Formula	System	Functional	Remark	Result
amorphous InGaZnO4	Zn atom (bonded to 5 O; 3.81 Å from the defect) at an O vacancy (charge 0; the missing O was bonded to 2 In, 1 Ga and 1 Zn; nearest metals Ga at 1.4 Å, In at 2.0 Å, Zn at 2.5 Å, In at 2.7 Å and Zn at 3.2 Å)	DFT-r2SCAN	such values missed their lab check; a learned potential made the glass	QCC C_Q for Zn-67 40.3 MHz; asymmetry ηQ of the quadrupole coupling tensor 0.61
a-InGaZnO (In:Ga:Zn = 1:3:2)	Zn atom (bonded to 4 O; 2.48 Å from the defect) at an O vacancy holding two H (charge +2; as one H on metal and a hydroxyl; the missing O was bonded to 2 Ga and 1 Zn; nearest metals Ga at 1.7 Å, Zn at 1.9 Å, Ga at 2.5 Å, Ga at 3.1 Å and In at 3.5 Å)	HSE06 on r2SCAN geometries	such values missed their lab check; a learned potential made the glass	QCC C_Q for Zn-67 -17.9 MHz
a-InGaZnO (In:Ga:Zn = 1:3:6)	Zn atom (bonded to 4 O at 1.91 to 2.01 Å), pristine structure from quench run 4	HSE06 on r2SCAN geometries	such values missed their lab check; a learned potential made the glass	QCC C_Q for Zn-67 -19.5 MHz
a-InGaZnO (In:Ga:Zn = 1:2:1)	Zn atom (bonded to 4 O; 3.92 Å from the defect) at interstitial H (charge -1; as H on metal; nearest metals Zn at 1.5 Å, Ga at 2.1 Å, In at 3.3 Å, Zn at 3.4 Å and Ga at 3.5 Å)	DFT-r2SCAN	such values missed their lab check; a learned potential made the glass; usually not the lowest form at this charge; includes a lasting rearrangement of the glass	QCC C_Q for Zn-67 16.7 MHz; asymmetry ηQ of the quadrupole coupling tensor 0.78
amorphous In-Zn mixed oxide with a molar In-to-Zn ratio of 1:5	Zn atom (bonded to 5 O; 2.73 Å from the defect) at interstitial H (charge +1; as a hydroxyl; nearest metals Zn at 2.4 Å, Zn at 2.4 Å, Zn at 2.6 Å, Zn at 2.7 Å and Zn at 2.7 Å)	LAK on r2SCAN geometries	such values missed their lab check; a learned potential made the glass	QCC C_Q for Zn-67 16.1 MHz
a-InGaZnO (In:Ga:Zn = 2:2:1)	Zn atom (bonded to 5 O at 1.92 to 2.29 Å), pristine structure from quench run 4	DFT-r2SCAN	such values missed their lab check; a learned potential made the glass	QCC C_Q for Zn-67 21.9 MHz; asymmetry ηQ of the quadrupole coupling tensor 0.60
amorphous In-Zn oxide (In:Zn = 1:1)	Zn atom (bonded to 4 O at 1.93 to 2.01 Å) (the higher in coupling of 2 such), defect-free, quenched sample 2	DFT-r2SCAN	such values missed their lab check; a learned potential made the glass	QCC C_Q for Zn-67 19.3 MHz; asymmetry ηQ of the quadrupole coupling tensor 0.60
amorphous Ga-Zn mixed oxide with a molar Ga-to-Zn ratio of 1:2	Zn atom (neighbours O at 1.91, 1.92, 1.98 and 2.31 Å; nearest metal Ga at 2.78 Å; 2.52 Å from the defect) at an O vacancy (charge +2; the missing O was bonded to 1 Ga and 2 Zn; nearest metals Zn at 2.5 Å, Zn at 2.5 Å, Ga at 2.9 Å, Ga at 3.1 Å and Ga at 3.4 Å)	LAK on r2SCAN geometries	such values missed their lab check; a learned potential made the glass; includes a lasting rearrangement of the glass	QCC C_Q for Zn-67 55.2 MHz; asymmetry ηQ of the quadrupole coupling tensor 0.20
a-InGaZnO (In:Ga:Zn = 1:1:2)	Zn atom (bonded to 4 O; to 5 O without the defect; 2.42 Å from the defect) at an O vacancy holding two H (charge +2; as one H on metal and a hydroxyl; the missing O was bonded to 1 In, 1 Ga and 2 Zn; nearest metals In at 2.0 Å, Zn at 2.2 Å, Zn at 2.4 Å, Ga at 2.6 Å and Zn at 3.5 Å)	DFT-r2SCAN	such values missed their lab check; a learned potential made the glass; includes a lasting rearrangement of the glass	QCC C_Q for Zn-67 -21.0 MHz; asymmetry ηQ of the quadrupole coupling tensor 0.45
a-InGaZnO (In:Ga:Zn = 1:1:4)	Zn atom (bonded to 4 O; 3.19 Å from the defect) at interstitial H (charge -1; as a hydroxyl; nearest metals Ga at 2.5 Å, In at 2.5 Å, In at 2.6 Å, In at 2.7 Å and Zn at 2.8 Å)	DFT-r2SCAN	such values missed their lab check; a learned potential made the glass; it may ionize in a larger cell; metals trap two of the electrons, and in HSE06 such forms are almost never as stable as charge +1; includes a lasting rearrangement of the glass	QCC C_Q for Zn-67 24.8 MHz; asymmetry ηQ of the quadrupole coupling tensor 0.24
amorphous In-Ga-Zn oxide (In:Ga:Zn = 5:1:3)	Zn atom (bonded to 4 O; 2.66 Å from the defect) at an O vacancy holding two H (charge +2; as one H on metal and a hydroxyl; the missing O was bonded to 3 In and 1 Ga; nearest metals Ga at 1.8 Å, In at 2.3 Å, In at 2.3 Å, In at 2.3 Å and In at 3.5 Å)	LAK on r2SCAN geometries	such values missed their lab check; a learned potential made the glass; the sign means little, as η is near 1	QCC C_Q for Zn-67 17.6 MHz
amorphous In-Ga-Zn oxide (In:Ga:Zn = 2:1:2)	Zn atom (bonded to 4 O; 3.33 Å from the defect) at interstitial H (charge -1; as a hydroxyl; nearest metals In at 2.6 Å, In at 2.6 Å, Zn at 2.7 Å, Zn at 2.8 Å and Zn at 3.0 Å)	HSE06 on r2SCAN geometries	such values missed their lab check; a learned potential made the glass; it may ionize in a larger cell; metals trap two of the electrons, and in HSE06 such forms are almost never as stable as charge +1; includes a lasting rearrangement of the glass	QCC C_Q for Zn-67 27.6 MHz
a-InGaZnO (In:Ga:Zn = 3:2:1)	Zn atom (bonded to 5 O; 2.26 Å from the defect) at interstitial H (charge -1; as a hydroxyl; nearest metals Zn at 2.3 Å, In at 2.5 Å, Ga at 2.6 Å, In at 2.8 Å and In at 3.4 Å)	HSE06 on r2SCAN geometries	such values missed their lab check; a learned potential made the glass; it may ionize in a larger cell; metals trap two of the electrons, and in HSE06 such forms are almost never as stable as charge +1	QCC C_Q for Zn-67 -16.1 MHz
a-InGaZnO (In:Ga:Zn = 4:2:3)	Zn atom (bonded to 3 O at 1.89 to 1.98 Å), pristine structure from quench run 3	HSE06 on r2SCAN geometries	such values missed their lab check; a learned potential made the glass	QCC C_Q for Zn-67 48.5 MHz
a-InGaZnO (In:Ga:Zn = 3:1:2)	Zn atom (bonded to 4 O at 1.90 to 2.05 Å) (the lower in coupling of 2 such), pristine structure from quench run 4	HSE06 on r2SCAN geometries	such values missed their lab check; a learned potential made the glass; the sign means little, as η is near 1	QCC C_Q for Zn-67 -20.0 MHz
amorphous In-Zn mixed oxide with a molar In-to-Zn ratio of 1:2	Zn atom (bonded to 4 O; 3.79 Å from the defect) at an O vacancy (charge +2; the missing O was bonded to 4 In; nearest metals In at 2.4 Å, In at 2.4 Å, In at 2.5 Å, In at 2.7 Å and Zn at 3.0 Å)	DFT-r2SCAN	such values missed their lab check; a learned potential made the glass; the structure isn't a minimum in HSE06	QCC C_Q for Zn-67 -17.8 MHz; asymmetry ηQ of the quadrupole coupling tensor 0.51